DFT results

We ran harmonic transition-state theory on RPBE//rev-vdW-DF2 on the elementary step CH3NC(CH2)NCH2* + * → CH3NC(CH2)NCH* + H* on Ru(10-11) and found that its log10 of the forward rate constant in s⁻¹ (200 °C) is 8.6, its log10 of the forward rate constant in s⁻¹ (300 °C) is 9.5, its log10 of the forward rate constant in s⁻¹ (400 °C) is 10.0 and its log10 of the backward rate constant in s⁻¹ (300 °C, per site at unit coverages) is 6.3. When a CH3CCH surface species on tetragonal MoSi2(110) with Mo and Si in the outermost layer is calculated with detailed balance with unit sticking on optB88-vdW//rev-vdW-DF2 (remark: the same calculation in rev-vdW-DF2 missed its lab check on binding energies), the log10 of the desorption rate constant in s⁻¹ (200 °C) is -12.0, the log10 of the desorption rate constant in s⁻¹ (300 °C) is -6.8 and the log10 of the desorption rate constant in s⁻¹ (400 °C) is -3.2.